Relaxed structures from a DFT study of Zr on Ga's site next to interstitial H in Ga2O3 (C2/m)

They can include metastable forms and reference structures, such as a clean host or a free molecule. Learned potentials proposed many of the starting structures, and made any amorphous part.

A periodic cell (Ga67HO102Zr, charge +2), relaxed in HSE06:
171
Lattice="-3.3664 -4.563 -11.2802 -1.3865 -12.168 5.6401 -10.8923 6.084 -5.6401" pbc="T T T"
Ga -13.45 1.571 -15.23
O -13.095 -4.569 -13.483
O -13.079 -1.531 -13.453
O -13.08 1.535 -13.454
Ga -10.217 -3.033 -12.937
Ga -10.199 0.003 -12.944
O -9.237 -4.563 -12.643
O -9.215 -1.521 -12.645
Ga -13.448 -6.086 -12.323
Ga -13.421 -3.057 -12.311
Ga -13.414 0.001 -12.306
O -5.404 -4.527 -11.683
O -11.555 -6.087 -11.633
O -11.552 -3.042 -11.632
O -11.536 0.002 -11.636
O -13.623 -7.61 -10.914
O -7.519 -6.088 -10.947
O -13.614 -4.568 -10.913
O -7.452 -3.067 -10.902
O -13.603 -1.516 -10.914
Ga -11.687 -10.653 -10.246
Ga -11.761 -7.623 -10.236
Zr -5.493 -6.085 -10.224
Ga -11.754 -4.552 -10.227
Ga -5.574 -2.967 -10.242
Ga -11.707 -1.52 -10.225
Ga -11.704 1.513 -10.237
O -9.84 -7.648 -9.913
O -3.515 -6.082 -9.86
O -9.837 -4.528 -9.907
O -9.792 -1.523 -9.9
O -9.796 1.517 -9.906
Ga -8.964 -6.088 -9.805
Ga -8.798 -9.136 -9.606
Ga -8.803 -3.034 -9.604
Ga -8.807 0 -9.62
O -12.052 -12.166 -9.08
O -12.07 -9.144 -9.078
O -12.043 -6.089 -9.08
O -12.067 -3.036 -9.068
O -5.916 -1.502 -9.064
O -12.049 0 -9.071
O -12.043 3.04 -9.089
O -5.933 -7.639 -8.988
O -5.935 -4.53 -8.989
H -7.377 -6.086 -8.051
O -8.335 -6.086 -7.967
O -8.337 -12.172 -7.849
O -8.359 -9.12 -7.827
O -8.36 -3.047 -7.824
O -8.336 0.003 -7.847
Ga -5.458 -10.667 -7.29
Ga -11.587 -9.13 -7.311
Ga -11.611 -6.087 -7.305
Ga -11.59 -3.044 -7.302
Ga -5.457 -1.498 -7.288
Ga -11.584 -0.01 -7.301
Ga -11.556 3.019 -7.336
Ga -5.394 -7.646 -7.203
Ga -5.394 -4.517 -7.206
O -4.467 -12.179 -7.008
O -10.595 -10.645 -7.012
O -4.44 -9.163 -6.992
O -10.588 -7.595 -7.042
O -4.446 -6.082 -7.042
O -10.589 -4.577 -7.04
O -4.438 -3.002 -6.989
O -10.597 -1.529 -7.003
O -10.591 1.506 -7
O -10.618 4.559 -6.976
Ga -8.694 -13.681 -6.695
Ga -8.686 -10.668 -6.692
Ga -2.521 -3.019 -6.674
Ga -8.686 -1.496 -6.686
Ga -8.673 1.517 -6.686
Ga -8.735 -7.688 -6.59
Ga -8.737 -4.477 -6.588
O -6.8 -13.688 -6.001
O -6.804 -10.634 -5.996
O -12.919 -9.115 -6.005
O -6.821 -7.574 -6.021
O -12.935 -6.083 -6.009
O -6.819 -4.588 -6.02
O -6.801 -1.53 -5.996
O -6.787 1.516 -5.998
O -8.848 -12.17 -5.279
O -8.867 -6.082 -5.33
O -2.706 -4.562 -5.276
O -2.702 -1.519 -5.277
O -8.852 0.004 -5.274
O -8.821 3.033 -5.286
O -8.853 -9.131 -5.25
O -8.856 -3.033 -5.248
Ga -6.969 -12.146 -4.586
Ga -6.96 -9.133 -4.561
Ga -13.092 -7.606 -4.608
Ga -6.953 -6.081 -4.587
Ga -6.958 -3.023 -4.568
Ga -6.96 0.013 -4.589
Ga -6.936 3.045 -4.599
O -5.061 -12.162 -4.271
O -5.051 -9.113 -4.278
O -11.177 -7.605 -4.282
O -5.039 -6.088 -4.298
O -11.178 -4.56 -4.287
O -5.045 -3.051 -4.268
O -11.191 -1.515 -4.265
O -5.045 -0.004 -4.259
O -5.052 -15.231 -4.249
O -11.184 1.542 -4.245
Ga -4.077 -13.681 -3.978
Ga -4.071 -10.642 -3.98
Ga -10.211 -9.132 -3.962
Ga -4.044 -7.604 -3.972
Ga -10.201 -6.082 -3.99
Ga -4.048 -4.572 -3.985
Ga -10.214 -3.034 -3.958
Ga -4.053 -1.525 -3.993
Ga -10.197 -0.001 -3.975
Ga -10.084 2.996 -3.949
O -7.306 -10.64 -3.422
O -7.305 -7.593 -3.441
O -7.303 -4.564 -3.445
O -7.308 -1.51 -3.438
O -7.305 1.532 -3.432
O -3.59 -13.68 -2.212
O -3.595 -10.645 -2.213
O -9.745 -9.123 -2.197
O -3.592 -7.606 -2.203
O -9.746 -6.088 -2.219
O -3.605 -4.581 -2.209
O -9.729 -3.04 -2.197
O -3.602 -1.525 -2.206
O -3.606 1.533 -2.216
Ga -6.832 -7.599 -1.664
Ga -6.85 -4.565 -1.663
Ga -6.87 -1.515 -1.669
Ga -6.832 -10.639 -1.65
O -5.846 -12.159 -1.365
O -5.844 -9.118 -1.38
O -5.847 -6.076 -1.376
O -11.982 -4.559 -1.367
O -5.87 -3.036 -1.374
Ga -3.935 -12.162 -1.054
Ga -3.932 -9.131 -1.053
Ga -10.068 -4.564 -1.056
Ga -3.966 -3.071 -1.099
Ga -3.967 0.026 -1.105
Ga -10.065 -7.603 -1.05
Ga -3.938 -6.101 -1.047
O -2.038 -9.134 -0.365
O -8.175 -7.601 -0.369
O -2.041 -6.089 -0.36
O -8.189 -4.566 -0.369
O -2.033 -3.084 -0.4
O -10.213 -6.077 0.345
O -4.095 -10.647 0.354
O -4.09 -7.604 0.359
O -4.082 -4.54 0.378
Ga -2.206 -10.649 1.033
Ga -2.208 -7.63 1.047
Ga -2.2 -4.642 1.038
O -6.422 -9.125 1.365
O -6.416 -6.087 1.372
Ga -5.441 -10.648 1.642
Ga -5.43 -7.61 1.656
O -2.538 -12.171 2.188
O -2.545 -9.14 2.205
O -2.551 -6.105 2.215
Ga -2.054 -12.157 3.94
Ga -2.088 -9.131 3.978

A periodic cell (Ga67HO102Zr), relaxed in HSE06:
171
Lattice="-3.3664 -4.563 -11.2802 -1.3865 -12.168 5.6401 -10.8923 6.084 -5.6401" pbc="T T T"
Ga -13.534 1.53 -15.258
O -13.094 -4.571 -13.493
O -13.131 -1.522 -13.485
O -13.079 1.532 -13.481
Ga -10.228 -0.033 -12.954
Ga -10.209 -3.063 -12.944
O -9.216 -4.577 -12.658
O -9.229 -1.543 -12.646
Ga -13.451 -6.082 -12.334
Ga -13.422 -3.058 -12.324
Ga -13.421 0.013 -12.322
O -11.577 -6.075 -11.661
O -5.4 -4.566 -11.64
O -11.553 -3.045 -11.649
O -11.558 -0.015 -11.643
O -13.625 -7.608 -10.923
O -7.442 -6.084 -10.937
O -13.605 -4.562 -10.919
O -7.469 -3.06 -10.903
O -13.612 -1.52 -10.913
Ga -11.703 -10.648 -10.256
Ga -11.782 -7.607 -10.24
Ga -5.537 -6.079 -10.248
Ga -11.709 -4.569 -10.242
Ga -5.567 -3.052 -10.225
Ga -11.722 -1.522 -10.233
Ga -11.711 1.526 -10.231
O -9.929 -7.607 -9.964
O -3.622 -6.069 -9.93
O -9.802 -4.594 -9.933
O -9.809 -1.537 -9.909
O -9.796 1.522 -9.912
Ga -8.797 -6.148 -9.65
Ga -8.796 -9.066 -9.649
Ga -8.829 -3.071 -9.61
Ga -8.837 -0.014 -9.607
O -12.053 -12.176 -9.092
O -12.112 -9.15 -9.089
O -5.731 -7.605 -9.082
O -12.114 -6.067 -9.082
O -5.893 -4.572 -9.071
O -12.059 -3.04 -9.082
O -5.902 -1.529 -9.067
O -12.048 0.006 -9.078
O -12.044 3.048 -9.081
H -7.939 -7.608 -8.879
O -8.406 -5.784 -7.852
O -8.374 -12.251 -7.831
O -8.405 -9.431 -7.85
O -8.372 -2.966 -7.836
O -8.35 0.028 -7.846
Ga -5.459 -13.697 -7.29
Ga -5.467 -10.661 -7.29
Ga -11.653 -9.164 -7.325
Ga -5.297 -7.604 -7.31
Ga -11.653 -6.049 -7.319
Ga -5.465 -4.549 -7.291
Ga -11.627 -3.012 -7.302
Ga -5.456 -1.517 -7.29
Ga -11.6 0.015 -7.301
Ga -11.584 3.047 -7.31
O -10.665 -7.607 -7.088
O -4.471 -12.177 -7.008
O -10.658 -10.675 -6.991
O -4.433 -9.169 -6.992
Zr -8.597 -7.607 -6.962
O -4.43 -6.04 -6.991
O -10.661 -4.536 -6.988
O -4.465 -3.035 -7.006
O -10.619 -1.504 -7.006
O -10.598 1.528 -7.024
O -10.595 4.564 -7.031
Ga -8.698 -13.751 -6.677
Ga -2.557 -3.037 -6.679
Ga -8.698 -1.468 -6.684
Ga -8.688 1.543 -6.689
Ga -8.741 -10.789 -6.622
Ga -8.743 -4.425 -6.625
O -6.708 -7.606 -6.066
O -6.799 -13.707 -5.99
O -6.792 -10.684 -5.976
O -12.947 -9.123 -5.997
O -12.952 -6.079 -5.995
O -6.792 -4.53 -5.979
O -6.798 -1.51 -5.995
O -6.797 1.524 -6.002
O -8.863 -12.203 -5.251
O -8.83 -9.146 -5.279
O -8.832 -6.066 -5.282
O -2.704 -4.554 -5.273
O -8.864 -3.013 -5.254
O -2.713 -1.515 -5.275
O -8.847 0.002 -5.28
O -8.846 3.041 -5.288
Ga -6.944 -12.185 -4.579
Ga -6.953 -9.162 -4.58
Ga -13.098 -7.602 -4.594
Ga -6.956 -6.047 -4.579
Ga -6.945 -3.026 -4.582
Ga -6.957 0.002 -4.59
Ga -6.955 3.039 -4.604
O -5.037 -15.213 -4.261
O -5.036 -12.168 -4.254
O -5.045 -9.132 -4.263
O -11.171 -7.609 -4.314
O -5.046 -6.078 -4.272
O -11.188 -4.57 -4.27
O -5.036 -3.035 -4.264
O -11.194 -1.52 -4.268
O -5.045 0.006 -4.269
O -11.156 1.509 -4.296
Ga -4.059 -13.691 -3.968
Ga -4.043 -10.647 -3.973
Ga -10.184 -9.128 -3.992
Ga -4.063 -7.604 -3.976
Ga -10.188 -6.089 -3.998
Ga -4.052 -4.56 -3.984
Ga -10.222 -3.042 -3.967
Ga -4.053 -1.512 -3.979
Ga -10.189 -0.01 -3.983
Ga -10.192 3.041 -3.991
O -7.278 -7.605 -3.469
O -7.3 -10.663 -3.422
O -7.299 -4.544 -3.424
O -7.295 -1.517 -3.43
O -7.303 1.52 -3.438
O -3.595 -13.685 -2.195
O -3.601 -10.641 -2.193
O -9.73 -9.116 -2.217
O -3.602 -7.603 -2.2
O -9.737 -6.091 -2.225
O -3.586 -4.568 -2.214
O -9.748 -3.044 -2.204
O -3.582 -1.528 -2.212
O -3.597 1.487 -2.201
Ga -6.838 -10.646 -1.65
Ga -6.84 -7.6 -1.679
Ga -6.849 -1.53 -1.651
Ga -6.841 -4.557 -1.647
O -5.853 -12.166 -1.363
O -5.856 -9.12 -1.378
O -5.852 -6.082 -1.391
O -11.991 -4.568 -1.373
O -5.842 -3.042 -1.37
Ga -10.072 -7.6 -1.054
Ga -10.078 -4.575 -1.063
Ga -3.918 -3.048 -1.06
Ga -3.946 -12.164 -1.037
Ga -3.948 -9.119 -1.034
Ga -3.94 -6.08 -1.043
Ga -3.936 -0.026 -1.039
O -2.064 -9.111 -0.353
O -8.18 -7.608 -0.382
O -2.044 -6.081 -0.362
O -8.209 -4.579 -0.386
O -2.03 -3.042 -0.376
O -10.234 -6.092 0.344
O -4.08 -4.566 0.339
O -4.105 -10.641 0.371
O -4.109 -7.594 0.376
Ga -2.179 -4.569 1.031
Ga -2.213 -10.644 1.052
Ga -2.219 -7.602 1.055
O -6.433 -6.056 1.344
O -6.433 -9.118 1.368
Ga -5.449 -10.638 1.667
Ga -5.462 -7.58 1.673
O -2.54 -12.17 2.204
O -2.543 -9.128 2.213
O -2.532 -6.076 2.209
Ga -2.084 -12.171 3.979

A periodic cell (Ga67HO102Zr, charge +2), relaxed in DD-r2SCAN (26.5% exact exchange):
171
Lattice="-3.3153 -4.5262 -11.2031 -1.3831 -12.0698 5.6015 -10.7797 6.0349 -5.6015" pbc="T T T"
Ga -13.285 1.562 -15.123
O -12.939 -4.534 -13.391
O -12.923 -1.52 -13.358
O -12.925 1.524 -13.359
Ga -10.088 0.002 -12.857
Ga -10.106 -3.008 -12.849
O -9.128 -4.526 -12.559
O -9.107 -1.508 -12.562
Ga -13.299 -6.038 -12.238
Ga -13.271 -3.034 -12.225
Ga -13.265 0.001 -12.221
O -5.332 -4.483 -11.599
O -11.406 0.002 -11.552
O -11.423 -6.039 -11.548
O -11.421 -3.018 -11.547
O -7.437 -6.039 -10.874
O -13.479 -7.549 -10.843
O -13.47 -4.533 -10.841
O -7.368 -3.04 -10.831
O -13.461 -1.503 -10.843
Ga -11.56 -10.568 -10.179
Ga -11.635 -7.563 -10.167
Ga -11.628 -4.515 -10.157
Ga -5.506 -2.941 -10.17
Ga -11.583 -1.508 -10.155
Ga -11.579 1.501 -10.168
Zr -5.421 -6.037 -10.148
O -9.735 -7.59 -9.842
O -3.452 -6.033 -9.786
O -9.732 -4.489 -9.835
O -9.687 -1.509 -9.83
O -9.691 1.505 -9.835
Ga -8.866 -6.04 -9.735
Ga -8.704 0 -9.553
Ga -8.695 -9.065 -9.541
Ga -8.7 -3.008 -9.538
O -11.935 -12.069 -9.018
O -11.953 -9.073 -9.016
O -11.923 -6.041 -9.018
O -11.949 -3.011 -9.006
O -5.854 -1.488 -9.001
O -11.93 0 -9.009
O -11.924 3.015 -9.026
O -5.873 -7.588 -8.921
O -5.875 -4.483 -8.922
H -7.288 -6.036 -7.994
O -8.241 -6.038 -7.911
O -8.238 -12.074 -7.795
O -8.261 -9.047 -7.774
O -8.262 -3.023 -7.772
O -8.237 0.001 -7.794
Ga -5.397 -13.584 -7.252
Ga -11.473 -9.057 -7.262
Ga -11.497 -6.038 -7.256
Ga -11.475 -3.02 -7.253
Ga -11.469 -0.012 -7.251
Ga -11.44 2.992 -7.286
Ga -5.4 -10.583 -7.24
Ga -5.332 -7.589 -7.151
Ga -5.332 -4.477 -7.154
Ga -5.399 -1.484 -7.238
O -4.411 -12.082 -6.962
O -10.483 -10.559 -6.967
O -10.477 -7.534 -6.998
O -4.392 -6.033 -7.002
O -10.478 -4.542 -6.995
O -10.485 -1.518 -6.958
O -10.478 1.492 -6.955
O -4.383 -9.094 -6.946
O -4.381 -2.973 -6.942
O -10.507 4.521 -6.93
Ga -8.601 -13.571 -6.647
Ga -8.593 -10.582 -6.644
Ga -2.484 -2.993 -6.626
Ga -8.592 -1.486 -6.639
Ga -8.579 1.504 -6.641
Ga -8.641 -7.624 -6.55
Ga -8.643 -4.443 -6.547
O -6.724 -13.576 -5.955
O -6.728 -10.548 -5.952
O -12.785 -9.041 -5.959
O -6.746 -7.514 -5.977
O -12.802 -6.034 -5.963
O -6.743 -4.552 -5.977
O -6.725 -1.519 -5.951
O -6.71 1.502 -5.954
O -8.777 -6.034 -5.297
O -8.73 3.007 -5.257
O -8.76 -12.071 -5.246
O -8.765 -9.058 -5.22
O -2.676 -4.526 -5.244
O -8.767 -3.009 -5.217
O -2.671 -1.506 -5.243
O -8.763 0.003 -5.241
Ga -6.898 -12.047 -4.556
Ga -12.963 -7.545 -4.575
Ga -6.884 -6.032 -4.556
Ga -6.889 0.012 -4.558
Ga -6.864 3.02 -4.57
Ga -6.89 -9.059 -4.532
Ga -6.887 -2.999 -4.539
O -4.988 -6.039 -4.268
O -11.068 -4.523 -4.255
O -4.998 -15.109 -4.215
O -5.009 -12.063 -4.239
O -4.999 -9.039 -4.247
O -11.067 -7.544 -4.249
O -4.993 -3.028 -4.236
O -11.081 -1.503 -4.232
O -4.993 -0.005 -4.226
O -11.072 1.53 -4.212
Ga -4.022 -10.555 -3.953
Ga -10.092 -6.033 -3.964
Ga -4 -4.536 -3.956
Ga -4.004 -1.514 -3.963
Ga -4.028 -13.57 -3.95
Ga -10.104 -9.058 -3.936
Ga -3.995 -7.542 -3.942
Ga -10.106 -3.009 -3.931
Ga -10.089 -0.002 -3.947
Ga -9.97 2.969 -3.919
O -7.241 -10.554 -3.398
O -7.24 -7.532 -3.419
O -7.237 -4.527 -3.422
O -7.243 -1.498 -3.415
O -7.241 1.519 -3.409
O -3.544 -13.569 -2.196
O -3.55 -10.559 -2.198
O -9.642 -9.05 -2.184
O -3.547 -7.544 -2.187
O -9.643 -6.04 -2.204
O -3.561 -4.545 -2.194
O -9.625 -3.016 -2.183
O -3.557 -1.513 -2.189
O -3.562 1.521 -2.201
Ga -6.771 -7.538 -1.654
Ga -6.789 -4.527 -1.653
Ga -6.809 -1.503 -1.659
Ga -6.77 -10.552 -1.64
O -5.787 -12.059 -1.358
O -5.785 -9.043 -1.374
O -5.789 -6.027 -1.371
O -11.865 -4.522 -1.361
O -5.812 -3.011 -1.368
Ga -3.927 -3.047 -1.09
Ga -3.927 0.026 -1.095
Ga -3.895 -12.063 -1.046
Ga -3.892 -9.057 -1.044
Ga -9.969 -7.542 -1.042
Ga -3.899 -6.052 -1.038
Ga -9.971 -4.528 -1.049
O -2.017 -9.06 -0.358
O -8.095 -7.541 -0.364
O -2.019 -6.042 -0.353
O -8.109 -4.53 -0.363
O -2.013 -3.067 -0.393
O -4.06 -10.561 0.348
O -10.119 -6.028 0.337
O -4.056 -7.543 0.354
O -4.049 -4.506 0.371
Ga -2.189 -10.563 1.026
Ga -2.191 -7.57 1.04
Ga -2.183 -4.606 1.033
O -6.367 -9.052 1.359
O -6.361 -6.041 1.365
Ga -5.388 -10.563 1.632
Ga -5.378 -7.551 1.647
O -2.528 -12.073 2.174
O -2.534 -9.067 2.19
O -2.54 -6.058 2.201
Ga -2.047 -12.059 3.914

A periodic cell (Ga67HO102Zr), relaxed in DD-r2SCAN (26.5% exact exchange):
171
Lattice="-3.3153 -4.5262 -11.2031 -1.3831 -12.0698 5.6015 -10.7797 6.0349 -5.6015" pbc="T T T"
Ga -13.37 1.518 -15.153
O -12.936 -4.535 -13.401
O -12.975 -1.509 -13.393
O -12.92 1.52 -13.389
Ga -10.091 -3.04 -12.855
Ga -10.111 -0.034 -12.866
O -9.101 -4.542 -12.573
O -9.115 -1.532 -12.562
Ga -13.3 -6.033 -12.249
Ga -13.268 -3.034 -12.24
Ga -13.267 0.013 -12.237
O -11.444 -6.027 -11.578
O -5.324 -4.53 -11.557
O -11.419 -3.021 -11.566
O -11.422 -0.015 -11.559
O -13.48 -7.548 -10.853
O -7.351 -6.037 -10.864
O -13.458 -4.526 -10.849
O -7.379 -3.037 -10.831
O -13.464 -1.509 -10.843
Ga -11.576 -10.563 -10.188
Ga -11.655 -7.546 -10.172
Ga -5.464 -6.031 -10.177
Ga -11.581 -4.533 -10.173
Ga -5.495 -3.028 -10.155
Ga -11.592 -1.511 -10.164
Ga -11.581 1.513 -10.161
O -9.818 -7.546 -9.894
O -3.568 -6.019 -9.861
O -9.694 -4.557 -9.866
O -9.699 -1.527 -9.838
O -9.685 1.507 -9.842
Ga -8.692 -8.995 -9.586
Ga -8.692 -6.097 -9.587
Ga -8.721 -3.049 -9.542
Ga -8.729 -0.016 -9.54
O -11.93 -12.078 -9.029
O -11.989 -9.077 -9.029
O -5.655 -7.544 -9.016
O -11.992 -6.019 -9.022
O -5.824 -4.536 -9.009
O -11.936 -3.016 -9.019
O -5.835 -1.518 -9.004
O -11.924 0.004 -9.016
O -11.919 3.023 -9.018
H -7.846 -7.547 -8.823
O -8.27 -12.155 -7.778
O -8.298 -9.367 -7.805
O -8.3 -5.726 -7.806
O -8.268 -2.94 -7.782
O -8.246 0.027 -7.792
Ga -11.537 -9.093 -7.277
Ga -5.226 -7.543 -7.257
Ga -11.536 -5.999 -7.271
Ga -11.508 -2.987 -7.253
Ga -11.48 0.015 -7.251
Ga -11.463 3.022 -7.26
Ga -5.398 -13.588 -7.241
Ga -5.407 -10.576 -7.241
Ga -5.404 -4.512 -7.241
Ga -5.395 -1.505 -7.24
O -4.413 -12.079 -6.963
O -10.557 -7.546 -7.044
O -4.406 -3.011 -6.96
O -10.501 -1.492 -6.961
O -10.48 1.514 -6.98
O -10.478 4.527 -6.987
O -10.541 -10.589 -6.947
O -4.373 -9.1 -6.945
Zr -8.499 -7.547 -6.922
O -4.369 -5.987 -6.943
O -10.544 -4.5 -6.944
Ga -8.6 -13.641 -6.629
Ga -8.643 -10.704 -6.576
Ga -8.645 -4.389 -6.579
Ga -2.518 -3.013 -6.632
Ga -8.6 -1.456 -6.636
Ga -8.589 1.53 -6.643
O -12.81 -9.05 -5.951
O -6.621 -7.545 -6.017
O -6.717 1.512 -5.957
O -6.719 -13.598 -5.944
O -6.713 -10.599 -5.932
O -12.815 -6.029 -5.949
O -6.713 -4.492 -5.935
O -6.718 -1.498 -5.949
O -8.739 -6.013 -5.251
O -8.752 3.016 -5.256
O -8.77 -12.108 -5.217
O -8.737 -9.077 -5.249
O -2.668 -4.518 -5.24
O -8.771 -2.986 -5.221
O -2.679 -1.503 -5.242
O -8.753 0.003 -5.247
Ga -12.965 -7.541 -4.564
Ga -6.882 0.003 -4.558
Ga -6.88 3.015 -4.573
Ga -6.87 -12.088 -4.547
Ga -6.877 -9.088 -4.55
Ga -6.879 -5.999 -4.549
Ga -6.871 -3.001 -4.55
O -11.057 -7.549 -4.282
O -11.04 1.496 -4.266
O -4.981 -15.091 -4.229
O -4.981 -12.069 -4.221
O -4.988 -9.059 -4.23
O -4.989 -6.03 -4.238
O -11.074 -4.533 -4.239
O -4.98 -3.011 -4.231
O -11.08 -1.508 -4.236
O -4.989 0.006 -4.236
Ga -10.074 -9.056 -3.965
Ga -10.078 -6.04 -3.971
Ga -3.999 -4.523 -3.955
Ga -10.078 -0.011 -3.955
Ga -10.081 3.016 -3.964
Ga -4.007 -13.58 -3.94
Ga -3.989 -10.562 -3.945
Ga -4.008 -7.543 -3.947
Ga -10.111 -3.017 -3.94
Ga -4.001 -1.5 -3.95
O -7.23 -10.577 -3.398
O -7.21 -7.543 -3.446
O -7.229 -4.508 -3.4
O -7.225 -1.504 -3.406
O -7.233 1.509 -3.413
O -3.547 -13.575 -2.18
O -3.552 -10.555 -2.178
O -9.623 -9.044 -2.203
O -3.552 -7.542 -2.185
O -9.63 -6.042 -2.212
O -3.536 -4.532 -2.199
O -9.642 -3.02 -2.19
O -3.532 -1.516 -2.196
O -3.548 1.474 -2.185
Ga -6.775 -7.538 -1.669
Ga -6.773 -10.56 -1.64
Ga -6.776 -4.52 -1.637
Ga -6.783 -1.518 -1.639
O -5.791 -12.068 -1.356
O -5.793 -9.046 -1.372
O -5.788 -6.033 -1.384
O -11.871 -4.532 -1.367
O -5.779 -3.018 -1.363
Ga -9.979 -4.539 -1.057
Ga -3.874 -3.024 -1.052
Ga -3.904 -12.066 -1.029
Ga -3.905 -9.045 -1.026
Ga -9.971 -7.54 -1.048
Ga -3.896 -6.032 -1.035
Ga -3.891 -0.026 -1.031
O -8.098 -7.547 -0.376
O -2.019 -6.033 -0.356
O -8.126 -4.541 -0.381
O -2.004 -3.018 -0.369
O -2.039 -9.038 -0.347
O -10.138 -6.043 0.336
O -4.041 -4.529 0.335
O -4.068 -10.555 0.366
O -4.07 -7.533 0.37
Ga -2.194 -10.558 1.045
Ga -2.198 -7.541 1.047
Ga -2.158 -4.532 1.025
O -6.376 -6.009 1.334
O -6.374 -9.044 1.362
Ga -5.393 -10.552 1.657
Ga -5.405 -7.518 1.663
O -2.525 -12.072 2.189
O -2.529 -9.055 2.198
O -2.515 -6.028 2.193
Ga -2.074 -12.073 3.951

A periodic cell (Ga67HO102Zr, charge +2), relaxed in r2SCAN:
171
Lattice="-3.3555 -4.5596 -11.2827 -1.3864 -12.1589 5.6413 -10.8701 6.0794 -5.6413" pbc="T T T"
Ga -13.406 1.574 -15.229
O -13.048 -4.567 -13.485
O -13.032 -1.531 -13.453
O -13.034 1.534 -13.454
Ga -10.183 0.002 -12.951
Ga -10.199 -3.031 -12.943
O -9.193 -1.52 -12.653
O -9.214 -4.559 -12.649
Ga -13.418 -6.082 -12.326
Ga -13.39 -3.056 -12.313
Ga -13.384 0.001 -12.308
O -5.387 -4.519 -11.679
O -11.526 -6.083 -11.628
O -11.524 -3.041 -11.627
O -11.509 0.001 -11.632
O -7.505 -6.084 -10.955
O -13.598 -7.604 -10.923
O -13.589 -4.566 -10.921
O -7.438 -3.064 -10.91
O -13.579 -1.515 -10.923
Ga -11.662 -10.646 -10.25
Ga -11.738 -7.618 -10.238
Zr -5.472 -6.081 -10.212
Ga -11.731 -4.549 -10.228
Ga -5.56 -2.965 -10.243
Ga -11.684 -1.519 -10.226
Ga -11.681 1.513 -10.239
O -9.823 -7.646 -9.909
O -3.492 -6.078 -9.856
O -9.82 -4.523 -9.902
O -9.774 -1.521 -9.898
O -9.778 1.515 -9.902
Ga -8.946 -6.085 -9.81
Ga -8.774 -9.132 -9.606
Ga -8.779 -3.03 -9.603
Ga -8.784 0 -9.619
O -12.047 -12.158 -9.083
O -12.066 -9.139 -9.08
O -12.037 -6.085 -9.082
O -12.061 -3.033 -9.071
O -5.92 -1.5 -9.067
O -12.043 0 -9.074
O -12.038 3.038 -9.09
O -5.936 -7.642 -8.984
O -5.938 -4.518 -8.985
H -7.353 -6.081 -8.055
O -8.315 -6.082 -7.967
O -8.302 -12.163 -7.849
O -8.326 -9.114 -7.828
O -8.326 -3.046 -7.826
O -8.302 0.001 -7.849
Ga -5.452 -10.661 -7.295
Ga -11.57 -9.124 -7.316
Ga -11.595 -6.083 -7.309
Ga -11.573 -3.042 -7.307
Ga -5.451 -1.495 -7.293
Ga -11.567 -0.011 -7.305
Ga -11.539 3.015 -7.34
Ga -5.384 -7.645 -7.201
Ga -5.383 -4.51 -7.204
O -4.434 -6.077 -7.056
O -4.454 -12.171 -7.015
O -10.574 -10.638 -7.019
O -4.426 -9.161 -6.999
O -10.568 -7.59 -7.049
O -10.568 -4.575 -7.047
O -4.424 -2.996 -6.995
O -10.575 -1.528 -7.01
O -10.568 1.504 -7.006
O -10.595 4.555 -6.981
Ga -8.676 -13.672 -6.696
Ga -8.669 -10.66 -6.692
Ga -2.512 -3.016 -6.674
Ga -8.668 -1.497 -6.687
Ga -8.654 1.515 -6.689
Ga -8.718 -7.679 -6.598
Ga -8.719 -4.477 -6.595
O -6.783 -13.676 -5.996
O -6.787 -10.626 -5.992
O -12.89 -9.109 -5.998
O -6.806 -7.57 -6.015
O -12.908 -6.079 -6.003
O -6.803 -4.585 -6.015
O -6.784 -1.529 -5.991
O -6.769 1.514 -5.994
O -8.835 -12.161 -5.286
O -8.84 -9.126 -5.258
O -8.853 -6.078 -5.336
O -2.704 -4.559 -5.283
O -8.842 -3.03 -5.256
O -2.7 -1.517 -5.283
O -8.838 0.004 -5.281
O -8.805 3.03 -5.297
Ga -6.957 -12.137 -4.588
Ga -6.949 -9.126 -4.563
Ga -13.069 -7.6 -4.606
Ga -6.943 -6.077 -4.586
Ga -6.947 -3.022 -4.569
Ga -6.948 0.012 -4.589
Ga -6.923 3.042 -4.601
O -5.052 -12.153 -4.267
O -5.043 -9.106 -4.275
O -11.159 -7.6 -4.277
O -5.032 -6.084 -4.297
O -11.159 -4.557 -4.283
O -5.038 -3.05 -4.265
O -11.172 -1.514 -4.261
O -5.038 -0.005 -4.254
O -5.042 -15.221 -4.243
O -11.163 1.541 -4.24
Ga -4.065 -13.67 -3.976
Ga -4.059 -10.633 -3.978
Ga -10.187 -9.125 -3.961
Ga -4.032 -7.598 -3.969
Ga -10.177 -6.077 -3.989
Ga -4.037 -4.569 -3.982
Ga -10.19 -3.032 -3.956
Ga -4.041 -1.525 -3.99
Ga -10.173 -0.002 -3.973
Ga -10.051 2.99 -3.945
O -7.31 -10.632 -3.423
O -7.309 -7.588 -3.442
O -7.307 -4.56 -3.445
O -7.312 -1.51 -3.439
O -7.31 1.531 -3.434
O -3.565 -13.669 -2.212
O -3.571 -10.637 -2.213
O -9.708 -9.117 -2.199
O -3.568 -7.6 -2.202
O -9.71 -6.084 -2.219
O -3.582 -4.578 -2.209
O -9.693 -3.038 -2.198
O -3.577 -1.524 -2.206
O -3.583 1.531 -2.216
Ga -6.824 -10.631 -1.654
Ga -6.825 -7.593 -1.667
Ga -6.842 -4.56 -1.666
Ga -6.863 -1.514 -1.672
O -5.834 -12.149 -1.371
O -5.832 -9.111 -1.386
O -5.835 -6.071 -1.382
O -11.958 -4.556 -1.372
O -5.857 -3.033 -1.378
Ga -3.927 -12.152 -1.054
Ga -3.924 -9.124 -1.053
Ga -10.046 -7.598 -1.052
Ga -10.049 -4.561 -1.058
Ga -3.956 -3.067 -1.097
Ga -3.957 0.024 -1.103
Ga -3.93 -6.096 -1.047
O -2.033 -9.127 -0.359
O -8.157 -7.597 -0.364
O -2.034 -6.087 -0.354
O -8.171 -4.563 -0.363
O -2.028 -3.087 -0.393
O -4.092 -10.639 0.348
O -10.197 -6.073 0.336
O -4.087 -7.599 0.354
O -4.079 -4.538 0.372
Ga -2.205 -10.641 1.035
Ga -2.206 -7.625 1.047
Ga -2.197 -4.638 1.04
O -6.414 -9.119 1.371
O -6.408 -6.085 1.377
Ga -5.428 -10.641 1.646
Ga -5.417 -7.606 1.661
O -2.554 -12.162 2.19
O -2.56 -9.134 2.205
O -2.566 -6.101 2.215
Ga -2.058 -12.148 3.94
Ga -2.092 -9.125 3.976
